| crystal | space group | case | theory | lattice thermal conductivity along c at 300 K by the Boltzmann equation in HSE06 [W/(m K)] |
|---|---|---|---|---|
| cubic Mg₃HgTe₄ | P4̄3m | temperature: 300 | DFT-HSE06 | 3.03 |
| orthorhombic AlSiCN | Pmn2₁ | temperature: 300, grain: 20 | DFT-HSE06 | 241.73 |